Simulation summary

Sb5Se (Imm2) was studied in r2SCAN+rVV10, where its specific surface energy of the easiest face in its most favourable termination equals 0.35 J m⁻² and its work function Φ for the most stable facet and termination equals 4.45 eV.
Within r²SCAN, the scandium rhodium phosphide Sc2Rh5P2 (P4/mmm) is found to have a specific surface energy of the easiest face in its most favourable termination of 1.05 J m⁻² and a work function Φ for the most stable facet and termination of 2.75 eV.
Within r²SCAN, NOZr6 (R32) is found to have a specific surface energy of the easiest face in its most favourable termination of 1.64 J m⁻² and a work function Φ for the most stable facet and termination of 3.74 eV.
Within r²SCAN, CuAuSn intermetallic (I4/mmm) is found to have a specific surface energy of the easiest face in its most favourable termination of 0.66 J m⁻² and a work function Φ for the most stable facet and termination of 4.23 eV.
Within r²SCAN, MnFe2Sn3 intermetallic (Cmmm) is found to have a specific surface energy of the easiest face in its most favourable termination of 0.47 J m⁻² and a work function Φ for the most stable facet and termination of 4.58 eV.
the strontium gallium oxide SrGa2O4 (P2_1/c) was studied in r²SCAN, where its specific surface energy of the easiest face in its most favourable termination equals 0.98 J m⁻².
the scandium zirconium nitride Sc2Zr3N4 (P-3m1) was studied in r2SCAN+rVV10, where its specific surface energy of the easiest face in its most favourable termination equals 1.70 J m⁻² and its work function Φ for the most stable facet and termination equals 2.84 eV.
Within r²SCAN, LaNi2Ga5 intermetallic (Immm) is found to have a specific surface energy of the easiest face in its most favourable termination of 1.03 J m⁻² and a work function Φ for the most stable facet and termination of 4.28 eV.